CaAl2Se4 (I-4) / r2SCAN+rVV10 / magnetization M: 0.00 μB per atom
Ca$_3$Sc$_4$O$_9$ (C2/m) / PBEsol / magnetization M: 0.00 μB per atom
TeSeO$_4$ (Pca2$_1$) / r2SCAN+rVV10 / magnetization M: 0.00 μB per atom
Lu$_{14}$Si$_{14}$O$_{47}$ (C2/m) / r2SCAN / magnetization M: 0.00 μB per atom